Calculated properties

DFT (r2SCAN) gives tetragonal Sn₂SbO₆ [P4₂/mnm] a shortest Sn–O bond length of 2.08 Å and a shortest Sb–O bond length of 2.09 Å.
DFT (r2SCAN) gives Hf2MnGa [P4/mmm] a shortest Hf–Mn bond length of 2.74 Å and a shortest Hf–Ga bond length of 2.85 Å.